Calculated properties

1. TiGeO4 (space group I-4, #82), (001) in-plane biaxial strain of +0.75%: HSE06 (remark: doubtful) average electron effective mass 2.46 m_0